When Ir3OsSr2 (R-3m, rhombohedral) is calculated with DFT (r2SCAN) (remark: the magnetic order is undecided), the net magnetic moment μ is 0.00 μB per atom.
When FKOPb (P4/nmm, tetragonal) is calculated with HSE06+D3, the net magnetic moment μ is 0.00 μB per atom.
When Al4Pa (Imma, orthorhombic) is calculated with BEEF-vdW, the net magnetic moment μ is 0.00 μB per atom.
We ran DFT (r2SCAN) on K2ZrO3 (Cmcm) and found that its net magnetic moment μ is 0.00 μB per atom.
We ran DFT (r2SCAN) on As4Cs6LaO16Sc (P2/c, monoclinic) and found that its net magnetic moment μ is 0.00 μB per atom.
When C2N6Ta2Ti5 (C2/m, monoclinic) is calculated with DFT (r2SCAN), the net magnetic moment μ is 0.00 μB per atom.
When Ca19CrS20 (Aem2) is calculated with DFT (r2SCAN) (remark: the magnetic order is undecided), the net magnetic moment μ is 0.10 μB per atom.
We ran DFT (r2SCAN) on O3-CoNaO2 and found that its net magnetic moment μ is 0.00 μB per atom.
When cubic YHO (F-43m) is calculated with r²SCAN+D4, the net magnetic moment μ is 0.00 μB per atom.
When H2LiO4V (P21, monoclinic) is calculated with DFT (r2SCAN), the net magnetic moment μ is 0.00 μB per atom.
We ran r²SCAN+rVV10 on F6Li2Pb (R-3, rhombohedral) and found that its net magnetic moment μ is 0.00 μB per atom.
We ran rev-vdW-DF2 on BrTeY (Pmmn, orthorhombic) and found that its net magnetic moment μ is 0.00 μB per atom.